| Compound | Functional | Remark | Result |
|---|---|---|---|
| single Rh adatom at an A-type step on Rh(111) with 50% Sb in the edge row, at every other site | RPBE | the same calculation in r2SCAN+rVV10 missed its lab check on barriers; the adatom is metastable, as it's lower once it enters or rearranges the surface; relaxed in another spin state, of nearly the same energy; the added element's arrangement is assumed | hopping barrier on the upper terrace 0.138 eV; Ehrlich-Schwoebel barrier by a hop (descent saddle less terrace saddle) 0.672 eV; Ehrlich-Schwoebel barrier by exchange (descent saddle less terrace saddle) -0.082 eV |
| single antimony adatom at a close-packed step of Au(100) | r²SCAN+rVV10 | this method missed its lab check on barriers | hopping barrier on the upper terrace 0.916 eV; hopping barrier along the step's foot 0.457 eV; barrier for descending the step by a hop, from its upper edge 1.159 eV; Ehrlich-Schwoebel barrier by a hop (descent saddle less terrace saddle) 0.177 eV; barrier for descending the step by exchange, from its upper edge 0.956 eV; Ehrlich-Schwoebel barrier by exchange (descent saddle less terrace saddle) -0.026 eV |
| single niobium adatom at a close-packed step of Ni(100) | r²SCAN+rVV10 | this method missed its lab check on barriers; the adatom is metastable, as it's lower once it enters or rearranges the surface | hopping barrier on the upper terrace 0.872 eV; hopping barrier along the step's foot 0.449 eV; barrier for descending the step by a hop, from its upper edge 1.665 eV; Ehrlich-Schwoebel barrier by a hop (descent saddle less terrace saddle) 1.135 eV; barrier for descending the step by exchange, from its upper edge 0.538 eV; Ehrlich-Schwoebel barrier by exchange (descent saddle less terrace saddle) 0.008 eV |
| lone Sb adatom at a square-microfaceted A step on Ru(0001) | RPBE | the same calculation in r2SCAN+rVV10 missed its lab check on barriers | hopping barrier on the upper terrace 0.185 eV; hopping barrier along the step's foot 0.549 eV; barrier for descending the step by a hop, from its upper edge 0.347 eV; Ehrlich-Schwoebel barrier by a hop (descent saddle less terrace saddle) 0.267 eV; barrier for descending the step by exchange, from its upper edge 0.795 eV; Ehrlich-Schwoebel barrier by exchange (descent saddle less terrace saddle) 0.715 eV |